Computed values

We ran vdW-DF2 on rhombohedral Ni3Pt (R-3m, rhombohedral) (+3% shear strain between [1-100] and [0001]) and found that its density of states within about 0.2 eV of the Fermi energy is 1.698 states/eV per atom, its mean Fermi velocity ⟨v_F⟩ is 2.460 10⁵ m/s, its spin polarization near the Fermi level is -75.72 %, its maximum spin magnetic moment on a single atom is 0.706 μB, its strain-induced change in total energy is 2.351 meV atom⁻¹ and its tangential stress is 1.871 GPa.